DFT results

crystal  space group  case  theory  remark  result
zinc-blende GaP  F-43m  antimony substitutional on gallium (Sb$_{Ga}$), charge +2, atom: Sb with 4 P at 2.49 Å, part of the defect  HSE06 ΔSCF on r2SCAN geometries  such values missed their lab check, which had only other elements; one k-point can split like atoms by about 0.3 eV  ΔE$_{B}$(Sb 3d) relative to Sb_Ga (q = 0) 1.93 eV
zinc-blende Si$_{0.5}$Ge$_{0.5}$  -  antimony-tin pair (Sb$_{Si}$–Sn$_{Ge}$), an ordered alloy, charge +1, atom: Sb with 3 Ge at 2.60 Å and 1 Sn at 2.75 Å, part of the defect  r2SCAN ΔSCF  such values missed their lab check, which had only other elements; one k-point can split like atoms by about 0.3 eV  ΔE$_{B}$(Sb 3d) relative to Sb_Si (q = +1) -0.11 eV; initial-state term of ΔE$_{B}$(Sb 3d) (reference: Sb on the Si site, defect charge +1) -0.11 eV; final-state component of the Sb 3d CLS (vs. Sb_Si with q = +1) 0.00 eV